Simulation summary

We ran DFT-PBEsol on the band of the skeletal bend at CH bonded to two C and Ir (mixed with the antisymmetric Ir-C stretch of CH bonded to two C and Ir; the lower in wavenumber of 2 such; one mode per cell) at the reacting site after the step O-H* + Ir(EtCp)(cod) → O-Ir(cod)* + EtCpH (cod = 1,5-cyclooctadiene) on α-cristobalite SiO2(101) with 4.9 single silanols per nm² (1.6 nm² cell) (remark: not checked against measurements; another conformer than in r2SCAN+rVV10; the product may have lower forms) and found that its infrared intensity (per cell, field normal to the surface) is 0.0 km/mol.
We ran r2SCAN+rVV10 on the band of the bend of SiH bonded to three Si (8 modes per cell) beside the reacting site before the step GeCl4(g) → GeCl3* + Cl* (at two bonded surface atoms (bare Si and bare Si)) on H-terminated Si(110) (apart from the reaction site) (supercell cross-section 1.3 nm²) (remark: not checked against measurements) and found that its infrared intensity (per cell, field normal to the surface) is 4.8 km/mol.